Pd₇Ag₆ [R3̄m], (101̄1) surface plane, 4.4 Å film / HSE12s (remark: doubtful: it includes the strain energy of another functional's geometry) / surface formation energy: 1.01 J/m2
Sr₂Cu₃O₅ [Cmmm], Br-on-O substitution (site 1 of 3), 10% Br / r2SCAN / density of electronic states g(E) within roughly 0.4 eV on either side of the Fermi level: 0.175 states/eV per atom
TiV₂Mn [Immm], (010) surface plane, 12.4 Å film / MACE-MPA-0 (machine-learned potential) / surface formation energy: 2.28 J/m2
Pd₃Ge₄ [R3̄m], (112̄0) surface plane, 7.9 Å film / MACE-MPA-0 (machine-learned potential) / surface formation energy: 0.78 J/m2
SrSnSeTe [Pmm2], neutral antisite Sn on the Te sublattice, 32-atom cell, from the pure elements / PBEsol (remark: doubtful) / ΔEf: 2.62 eV
KVCl₆ [F4̄3m], neutral K vacancy defect, 32-atom cell / PBEsol / largest local spin magnetic moment μ_spin: 0.047 μ_B
CuSiO₃ [Pmma], Ca-on-Cu substitution, 1 in 8 / rVV10 (remark: not the ground state) / net spin magnetisation per cell: 7 μ_B / largest local spin magnetic moment μ_spin: 0.671 μ_B
Ag5Cu [Amm2], (010) surface, 8.4 Å film / HSE06 / density of electronic states g(E) within roughly 0.2 eV on either side of the Fermi level: 0.253 states/eV per atom
HfZrMoZn [F-43m] / HSEsol+SOC / calculated band gap: 0.00 eV
ordered Sr₀.₅Ca₀.₅Ag₃ [Pmm2] / HSE06 (remark: doubtful: it includes the strain energy of another functional's geometry) / formation energy: -0.17 eV/atom
Sr₂PbSnO₆ [P2₁/c], (010) surface plane, 11.8 Å film / PBEsol / ionization potential: 6.11 eV
KIrS₂ [R3̄m], (112̄0) surface plane, 7.4 Å film / PBEsol / electron affinity χ: 3.24 eV
BaSr5O6 [C2/m] / rigid-ion Morse (force field) / VRH shear modulus G: 38.72 GPa / VRH-averaged elastic modulus E: 98.45 GPa / Poisson's ratio νH in the Hill approximation: 0.271 / polycrystalline longitudinal sound velocity: 4.839 km/s / vt (polycrystal): 2.711 km/s / ΘD (elastic): 345.1 K
FeVO4 [Imma], Cl substituting for O (next to 1 V), 1 in 16 / HISS / calculated width of the largest electronic gap close to EF: 3.623 eV / calculated energy gap between occupied and unoccupied states: 3.623 eV / net spin magnetisation per cell: 1 μ_B / largest local spin magnetic moment μ_spin: 4.226 μ_B [measured: undoped FeVO4 (P-1): optical gap = 2.1 eV]
TiAl [Pmma], (010) surface plane, 9.7 Å film / r2SCAN+D3(BJ)-ATM / work function: 4.05 eV
TiV₃C₂Ge₂ [P3m1], neutral antisite Ge on the vanadium sublattice (site 2 of 3), 32-atom cell / HISS / density of electronic states g(E) within roughly 0.4 eV on either side of the Fermi level: 0.409 states/eV per atom
MgCd₅SeTe₅ [Pm], P-on-Te substitution (site 1 of 5), 1 in 10 / r2SCAN+D4+SOC (remark: doubtful: it includes the strain energy of another functional's geometry) / substitutional energy: 1.60 eV
ScMo2Al2In2 [Imm2] / PBEsol / density of electronic states g(E) within roughly 0.4 eV on either side of the Fermi level: 0.536 states/eV per atom / VRH shear modulus G: 71.95 GPa / VRH-averaged elastic modulus E: 182.9 GPa / highest phonon frequency at q = 0 for the cell used in the calculation: 340.1 cm-1 / mixing enthalpy with respect to I4/mmm ScMo₂Al₄ and I4/mmm ScMo₂In₄: 34.98 meV atom⁻¹ / Poisson's ratio νH in the Hill approximation: 0.271
RuB [Immm], (100) surface plane, 8.7 Å film / r2SCAN / surface formation energy: 2.71 J/m2
TaNb₄Si₃ [I4/mcm], (101) surface plane, 9.0 Å film / r2SCAN / surface formation energy: 2.29 J/m2
Ti3Pt2NiGe3 [P3m1], (11-20) surface, 8.2 Å film / r2SCAN+rVV10 / electron affinity χ: 4.23 eV
Cs₂SnBr₄I₂ [I4/mmm], (101) surface plane, 12.8 Å film / PBEsol / ionization potential: 5.89 eV
ScZrP₂ [R3̄m], neutral Zr vacancy defect, 52-atom cell / r2SCAN / density of electronic states g(E) within roughly 0.4 eV on either side of the Fermi level: 0.288 states/eV per atom
CsZnInP₂ [C2/m], (010) surface plane, 8.3 Å film / r2SCAN+D3(BJ)-ATM / electron affinity χ: 2.88 eV